First-principles data

| formula | space group | case | theory | result |
|---|---|---|---|---|
| trigonal LiSn2Zn | P-3m1 | - | MACE-MPA-0 (machine-learned potential) | V/N 22.1 Å3/atom |
| orthorhombic CrCuK4S4 | I222 | biaxially strained by +1% in the (001) plane | DFT-LDA | total magnetic moment per atom 0.30 μB per atom |